crystal; system; functional; remark; result
gaseous IrCp(C4H6); C4H6: butadiene; PBE0-D3(BJ); -; "smallest Ir-C interatomic distance, central atom to ligand 2.107 Å; d_max(Ir-C), center to ligand 2.248 Å; intrinsic atomic orbital partial charge on the central iridium 0.78 e; central-atom Ir charge from Bader charge analysis 0.56 e"
cadmium–thallium neutral-atom pair in isolation; lowest-lying state found, central collision (b = 0), energy in the centre-of-mass frame; scalar-relativistic r2SCAN; "not checked against measurements; lacks spin-orbit coupling, which matters here"; "r_min at 1 eV 2.291 Å; r_min at 3 eV 2.094 Å; r_min at 10 eV 1.830 Å; r_min at 30 eV 1.572 Å; r_min at 100 eV 1.284 Å"
F on O's site in amorphous Ga-Zn oxide (Ga:Zn = 5:1); at an O site originally bonded to Ga at 1.83 Å, Ga at 1.84 Å, Ga at 1.92 Å, Fermi level at the conduction band minimum, against ½F2 and ½O2; HISS; "a learned potential made the glass; not checked against measurements; one site in one model"; formation energy of the defect in the +1 charge state 1.45 eV
B20 ruthenium monosilicide; Al_i, at the chemical-potential limit giving the lowest formation energy, Δμ(Al) = -1.06 eV (elemental reference); r2SCAN with HSE06 band edges; "an unsure finite-size correction; a lower state may be missing; not checked against measurements"; "formation energy in the +3 charge state with the Fermi level at the valence band maximum 4.04 eV; formation energy in the +2 charge state with the Fermi level at the valence band maximum 4.39 eV; E_form (E_F at midgap) 5.13 eV"